We ran PBEsol on Sr2Ir3Rh (R-3m) and found that its elastic constant C33 is 232.3 GPa, its elastic constant C44 is 61.15 GPa, its Drude plasma energy (mean over directions) is 3.587 eV, its Drude plasma energy (in the basal plane) is 3.777 eV, its Drude plasma energy (along c) is 3.175 eV and its resistivity times mean free path, ρλ (mean over directions) is 13.40 10⁻¹⁶ Ω m².
We ran PBEsol on Ti4AlO2S (P-6m2) and found that its elastic constant C33 is 302.5 GPa, its elastic constant C44 is 128.7 GPa, its Poisson's ratio (Hill average) is 0.262, its longitudinal speed of sound in a polycrystal is 7.989 km/s, its transverse speed of sound in a polycrystal is 4.536 km/s and its elastic Debye temperature is 652.5 K.
We ran HSE06 on Y3PdCu2 (P4/mmm) and found that its elastic constant C33 is 124.2 GPa, its elastic constant C44 is 34.46 GPa, its Poisson's ratio (Hill average) is 0.283, its longitudinal speed of sound in a polycrystal is 4.396 km/s, its transverse speed of sound in a polycrystal is 2.417 km/s and its elastic Debye temperature is 288.8 K.
When Y4ZnAl (P4/mmm) is calculated with PBEsol, the elastic constant C33 is 70.82 GPa, the elastic constant C44 is 47.19 GPa, the Drude plasma energy (mean over directions) is 2.611 eV, the Drude plasma energy (in the basal plane) is 2.841 eV, the Drude plasma energy (along c) is 2.076 eV and the resistivity times mean free path, ρλ (mean over directions) is 18.88 10⁻¹⁶ Ω m².